We ran PBEsol on rescaled r2SCAN geometries on a free-standing 2.98 nm thick (001) film of orthorhombic titanium disilicide in Fddd (lattice parameters ordered a < b < c, thickness 14 atomic layers, top face covered with an ordered layer of adsorbed fluorine at 5.1 atoms/nm², [1-10] transport at 300 K) (remark: not checked against measurements) and found that its ballistic conductance divided by width (Gb/W) is 17.7 G₀/nm, its specific ballistic conductance Gb/A is 0.460 ×10¹⁵ S/m², its ballistic conductance per area normalized to the bulk value is 0.737, its conductivity relative to bulk at the same constant relaxation time is 0.559 and its ballistic conductance relative to the clean film along the same crystal direction is 0.976.
We ran r2SCAN+rVV10 on the reaction O-SiH(NMe2)2* + H2O → O-Si(NMe2)2(OH)* + H2 (co-reactant's ligand exchange; following O-H* + SiH(NMe2)3 → O-SiH(NMe2)2* + HNMe2; the grafted Si is bonded to one O of the surface) on α-cristobalite SiO2(101) with 4.9 single silanols per nm² (1.63 nm² cell) (remark: charges from the smooth valence density) and found that its Bader charge on the reacting Si atom in the transition state is 3.12 e.
We ran r2SCAN+rVV10 on a wurtzite-phase Al0.67Sc0.33N (0001) layer between two grounded Si-terminated NiSi2 (111) contacts (8 cation planes thick, ordered alloy with zigzag chains of the rarer cation, fluorite-type NiSi2 strained to fit the film, abrupt single-domain model, polarized from bottom to top, with one N vacancy in the outermost layer at the top interface, one per 83 Å², neutral cell, planes counted from the interface that the polarization points away from) (remark: not checked against measurements) and found that its defect-induced band-edge shift in cation plane 7 (referenced to EF) is -0.39 eV and its defect-induced band-edge shift in cation plane 8 (referenced to EF) is -0.27 eV.
We ran DFT-HSE06 on the P21/c monoclinic phase of HfO2 with Sr dopants on 3.12% of cation sites and Nb co-dopants on 6.25% (zero stress, one Hf29Nb2SrO64 special quasirandom structure (SQS)) (remark: not checked against measurements) and found that its calculated VBM–CBM gap (counting any defect levels) is 4.61 eV.
When the O_N substitutional defect near the Al2O3/Al0.25Ga0.75N(0001) interface (distance from interface 1 3.6 Å, within Al0.25Ga0.75N, (0001) Ga-face in contact with Al2O3) is calculated with HISS (remark: one site in one model; the same calculation in HSE06 missed its lab check), the ε(+1/-1) − E_VBM, Al0.25Ga0.75N is 4.30 eV.
We ran binary-encounter-Bethe (BEB) theory on G0W0 levels//ωB97X-D3(BJ) on gaseous ZnMe (name: methylzinc) (remark: not checked against measurements) and found that its σ_ion (total, electron impact, 8 eV) is 0.120 Å², its σ_ion (total, electron impact, 10 eV) is 0.460 Å², its σ_ion (total, electron impact, 12 eV) is 0.908 Å², its σ_ion (total, electron impact, 15 eV) is 1.71 Å², its σ_ion (total, electron impact, 20 eV) is 3.15 Å² and its σ_ion (total, electron impact, 30 eV) is 5.12 Å².
When the reaction Mg(SMe2)* + 2 Cl* → Mg vacancy + MgCl2(SMe2)(g) at a top Mg atom (originally bonded to 5 Cl) on MgCl2(10-14) surface (1.56 nm² supercell) is calculated with HSE06-D3(BJ)//r2SCAN+rVV10 (remark: not checked against measurements), the desorption energy of the etching product is 3.41 eV.
When a C atom (in C3H9Si; bonded to 3 H and Si; one of 3 alike) of reacted SiMe3Cl (split into C3H9Si (on O) and Cl (on La)) on hydroxylated (0001) surface of hexagonal La2O3 with 10.0 OH groups per nm² (adsorption density 0.83 nm⁻²) is calculated with PBEsol ΔSCF on r2SCAN+rVV10 geometries (remark: not checked against measurements; one of several forms of this termination; the surface is metastable, as it has a lower form; other products may be lower; a little less sure, as it converged slowly), the shift of the carbon 1s binding energy from that of carbon bonded to 3 H and one Si in trimethylsilyl chloride vapour is -2.37 eV.
We ran r2SCAN+rVV10 on rev-vdW-DF2 geometries on an ordered monolayer of the phosphonic acid C18H39O3P (R-PO(OH)2 → RPO3* + H2, R = octadecyl) on clean Ag(111) (coverage 3.47 molecules nm⁻², 1 per surface cell) (remark: not checked against measurements) and found that its energy of reaction per attached molecule starting from the unfunctionalised substrate and the gas (negative if downhill) is -1.60 eV and its bare-substrate work function is 4.51 eV.
We ran r2SCAN+rVV10 on free-standing wz-GaN(0001) (bulk space group P6_3mc, thickness of 6 cation layers) (2×2 cell (35 Å²), adsorbed ion pairs at 2 per cell, Cl⁻ on the positive face, H⁺ on the negative face) (remark: not checked against measurements; includes the effect of the field from its faces' net charge) and found that its excess normal force per unit width per face along the 6.37 Å cell edge (positive in tension) is -2.26 N/m, its excess stress per surface transverse to the 6.37 Å cell edge (positive values tensile) is -2.21 N/m and its magnitude of the excess shear stress per face along the 6.37 Å cell edge is 0.00 N/m.
We ran DFT-r2SCAN on the (111) facet of cubic beryllium telluride in F-43m (slab thickness 19.6 Å, 1×1 cell, relaxed, interplanar spacing at the cleavage plane 2.45 Å, terminations Be and Te, Te side, outermost Te site) (remark: may depend on the slab's thickness) and found that its z − z_bulk (z along the outward surface normal) is 0.18 Å, its in-plane shift Δr∥ from the bulk lattice site is 0.00 Å, its q_Bader is -1.18 e, its minimum Te-Be distance is 2.501 Å and its atomic magnetic moment is 0.00 μ_B.
When a surface Rh atom (bonded to 9 Rh, and to C of the adsorbate; 0.1 Å above the adsorbate-free surface's top heavy atom; one of 2 alike) beside reacted Cr(CO)6 (split into C4CrO4 (on Rh) and 2 × CO (on Rh)) on bare Rh(111) (coverage 1.01 per nm²) is calculated with r2SCAN+rVV10 (remark: other products may be lower), the min. Rh-Rh bond distance is 2.66 Å, the largest bonded Rh–Rh distance is 2.72 Å and the Rh(surface)-C(adsorbate) bond distance is 2.06 Å.